{"formula": "BiSbTe3", "sg": "R3m", "case": "sheet, 3 layers", "xc": "r2SCAN+rVV10", "remark": "doubtful", "CBM depth below vacuum [eV]": 4.5}
{"formula": "Cu2O", "sg": "Pn-3m", "case": "(111) surface, 9.8 Å film", "xc": "PBEsol", "CBM depth below vacuum [eV]": 4.3, "expt.": "Cu2O (cuprite, Pn-3m): electron affinity = 3.1 eV (300 K, approximate value)"}
{"formula": "tetragonal Sc₂AlN₃ (scandium aluminum nitride)", "sg": "I4/mmm, tetragonal", "case": "(001) facet, 19.6 Å thick layer", "xc": "RPBE", "CBM depth below vacuum [eV]": 2.5}
{"formula": "orthorhombic ScHO₂", "sg": "Cmc2₁, orthorhombic", "case": "atomically thin sheet, 1 layer thick", "xc": "optB88-vdW", "CBM depth below vacuum [eV]": 1.0}
{"formula": "zinc-blende Si₀.₅Ge₀.₅", "case": "(110) facet, 9.8 Å layer with hydrogen surface passivation", "xc": "r2SCAN", "CBM depth below vacuum [eV]": 3.3}
{"formula": "Al4P3As", "sg": "Cm", "case": "(010) surface, 3.9 Å film", "xc": "PBE", "CBM depth below vacuum [eV]": 3.8}
{"formula": "alpha-CsCl", "sg": "Pm-3m", "case": "(110) surface, 5.8 Å film", "xc": "revPBE", "CBM depth below vacuum [eV]": 1.0}
{"formula": "tetragonal ordered Hf₀.₅Ti₀.₅O₂", "sg": "P-42₁m, tetragonal", "case": "(100) facet, 9.4 Å thick layer", "xc": "AM05", "CBM depth below vacuum [eV]": 4.4}